Calculated properties

α-cristobalite SiO2(101) with 4.9 single silanols per nm², reaction O-H* + SiMe3(NHSiMe3) → O-SiMe3* + SiMe3(NH2) (first ligand exchange), 1.63 nm² cell | r2SCAN+rVV10 | product-state bond length of the newly formed Si–O bond: 1.66 angstrom
amorphous Al2O3 with 7.2×10¹⁴ OH/cm², reaction O-H* + Si3H8 → O-SiH2(SiH3)* + SiH4, 1.11 nm² cell | r2SCAN+rVV10 (remark: one patch of a glass that a learned potential made; other bonds change too; the slab has a lower form) | bond distance of the new Si-O bond in the final state: 1.60 angstrom
Si(100)-2×1 with the dangling bond of every dimer atom saturated by one F, etch step (*Si)2(*SiF)SiF + MeOH(g) → (*Si)2(*SiF)Si(OCH3) + HF(g) (MeOH replacing F), 1.18 nm² cell | r2SCAN+rVV10 | r(Si–O) (newly formed bond, product): 1.64 angstrom